Computed values

At the HSE06 level, the Zn_Sn-Sb_Sn associate in rutile SnO₂ (P4₂/mnm) (spin-1 center in the +1 charge state, symmetry close to C1) shows a N↑ − N↓ summed over all O atoms of 2.03 electrons, a N↑ − N↓ summed over all Sb atoms of 0.00 electrons, a N↑ − N↓ summed over all Sn atoms of -0.03 electrons and a N↑ − N↓ summed over all Zn atoms of 0.00 electrons.
At the HSE06 level, the Y_Zr-Ti_Zr associate in baddeleyite (ZrO₂) (spin-1/2 center with charge 0 and roughly C1 symmetry) (remark: a lower, rearranged state exists) shows a N↑ − N↓ summed over all O atoms of 1.05 electrons, a N↑ − N↓ summed over all Ti atoms of -0.02 electrons, a N↑ − N↓ summed over all Y atoms of 0.00 electrons and a N↑ − N↓ summed over all Zr atoms of -0.03 electrons.
According to HSE06, Pt on Ti's site in rutile TiO2 (P42/mnm) (charge +1, spin 1/2, about C1 symmetry) has a N↑ − N↓ summed over all O atoms of 0.75 electrons, a N↑ − N↓ summed over all Pt atoms of 0.30 electrons and a N↑ − N↓ summed over all Ti atoms of -0.05 electrons.
According to r²SCAN on HSE06 geometries, the V_O-S_O associate in wurtzite ZnO (+1 charge state, S = 1/2, symmetry close to Cs) (remark: this charge is never the stable one) has a N↑ − N↓ summed over all O atoms of 0.34 electrons, a N↑ − N↓ summed over all S atoms of 0.05 electrons and a N↑ − N↓ summed over all Zn atoms of 0.61 electrons.
At the PBEsol on HSE06 geometries level, P on Si's site next to a vacancy of Zr in ZrSiO4 (I41/amd) (charge 0, spin 1/2, about C1 symmetry) (remark: this charge is never the stable one) shows a N↑ − N↓ summed over all O atoms of 1.02 electrons, a N↑ − N↓ summed over all P atoms of 0.00 electrons, a N↑ − N↓ summed over all Si atoms of -0.01 electrons and a N↑ − N↓ summed over all Zr atoms of -0.01 electrons.